When urea (CH4ON2) (P-421m) is calculated with r2SCAN+rVV10, the magnetic moment is 0.0 μB/atom. We ran r2SCAN+rVV10 on PrMgRh (Pnma) (remark: 4f moments left out) and found that its magnetic moment is 0.0 μB/atom. When AsInSeZn (R3m) is calculated with r2SCAN+rVV10, the magnetic moment is 0.0 μB/atom. When Sr2CuIn3 intermetallic (Cm) is calculated with r²SCAN, the magnetic moment is 0.0 μB/atom. We ran r²SCAN on TiW3N4 (titanium tungsten nitride) (Pm-3m) and found that its magnetic moment is 0.0 μB/atom. When CoO2 (cobalt oxide) (C2/m) is calculated with r2SCAN+U, the magnetic moment is 0.0 μB/atom. We ran r²SCAN on Ni6GaSn (P4/mmm) (remark: the magnetic order is undecided) and found that its magnetic moment is 0.0 μB/atom. We ran r²SCAN on Y2IrCu intermetallic (P21/m) and found that its magnetic moment is 0.0 μB/atom.